Computed values

optB88-vdW on rev-vdW-DF2 geometries run on clean gold (111) surface, ordered monolayer of the phosphonic acid C4H11O3P (R-PO(OH)2 → RPO3H* + ½ H2, R = butyl), 3.43 molecules per nm², 1 per cell (remark: not checked against measurements; noisy by about 0.05 eV; without the herringbone reconstruction) finished: substrate work function before coating = 5.47 eV
optB88-vdW on rev-vdW-DF2 geometries run on bare Cu(100), ordered monolayer of the carboxylic acid C13H26O2 (R-COOH → RCOO* + ½ H2, R = dodecyl), 5.26 molecules per nm², 2 per cell (remark: not checked against measurements; noisy by about 0.05 eV) finished: substrate work function before coating = 4.85 eV
optB88-vdW on rev-vdW-DF2 geometries run on clean tungsten (110) surface, ordered monolayer of the thiol C12H10S (R-SH → RS* + ½ H2, R = biphenyl-4-yl), 4.04 molecules per nm², 2 per cell (remark: not checked against measurements; noisy by about 0.05 eV) finished: substrate work function before coating = 5.07 eV
optB88-vdW on rev-vdW-DF2 geometries run on clean molybdenum (110) surface, ordered monolayer of the thiol C12H10S (R-SH → RS* + ½ H2, R = biphenyl-4-yl), 4.77 molecules per nm², 2 per cell (remark: not checked against measurements; noisy by about 0.05 eV) finished: substrate work function before coating = 4.85 eV
optB88-vdW on rev-vdW-DF2 geometries run on bare TiN(100), ordered monolayer of the phosphonic acid C6H7O3P (R-PO(OH)2 → RPO3H* + ½ H2, R = phenyl), 3.74 molecules per nm², 1 per cell (remark: not checked against measurements; noisy by about 0.05 eV) finished: substrate work function before coating = 3.20 eV
optB88-vdW on rev-vdW-DF2 geometries run on clean ruthenium (0001) surface, ordered monolayer of the carboxylic acid C12H24O2 (R-COOH → RCOO* + ½ H2, R = undecyl), 5.29 molecules per nm², 1 per cell (remark: not checked against measurements; noisy by about 0.05 eV) finished: substrate work function before coating = 5.31 eV